| crystal | symmetry | system | method | remark | result |
|---|---|---|---|---|---|
| Sn3Te2S2 | P-1, No. 2 | Bi substituting for Te (Bi_{Te}), 1 of 10 replaced | HSE06 | - | average DOS within approximately ±0.4 eV of the Fermi level 0.295 states/eV per atom |
| YRhAu2 | I4/mmm, No. 139 | neutral Au on the Rh site (Au_{Rh}), 36 atoms per supercell | N12 | - | average DOS within approximately ±0.4 eV of the Fermi level 0.325 states/eV per atom |
| Mg2Au4AgAl (11-20) | R-3m, No. 166 | 4.5 Å slab | HSE06 | - | computed VBM–CBM gap 0.0 eV |
| AuGeP2 (110) | I-42d, No. 122 | 5.9 Å slab | r2SCAN+SOC | doubtful: it includes the strain energy of another functional's geometry | E_surf 0.8 J m⁻² |
| Ga6Se5S | P3m1, No. 156 | neutral Ga-site vacancy (V_{Ga}) (site 6 of 6), pure-element reservoirs, 36-atom supercell | HSE06+D3(BJ) | doubtful: it includes the strain energy of another functional's geometry | ΔEf 3.4 eV |
| BaSrTl2I6 | R3, No. 146 | - | r2SCAN | - | formation energy from the elements -1.6 eV per atom |
| Ca3Mg4La | P4/mmm | neutral La-on-Mg antisite (next to 4 Ca and 4 La), 32-atom cell | optB88-vdW | - | average DOS within approximately ±0.4 eV of the Fermi level 0.900 states/eV per atom |
| La4IrPdTe2 | P2/m, No. 10 | neutral C in an interstitial position (C_{i}), pure-element reservoirs, 32-atom supercell | PBEsol | - | ΔEf 1.7 eV |